At the ωB97M-V with measured sublimation enthalpies and rev-vdW-DF2's formation energy of the solid level, the reaction Ti(N(CH3)2)2Cl2(g) + 5/2 [AlI3]2(g) + 13/2 H2(g) → Al3Ti(s) + 2 AlCl(g) + 2 CH3NCH2(g) + 15 HI(g) (remark: this method missed its lab check) shows a reaction enthalpy at 298 K of 20.72 eV.

At the rev-vdW-DF2//r2SCAN+rVV10 level, the etch step *AlI2 + *I → AlI3(g) (the Al is an adatom, and takes I from the terrace) on Al(111) with a terrace I coverage of 0.9 nm⁻² (1.10 nm² cell) (remark: not checked against measurements) shows a reaction energy (to the separated products) of 1.57 eV, a reaction energy (to the adsorbed products, before desorption) of -0.23 eV and a desorption energy of the gaseous product of 1.80 eV.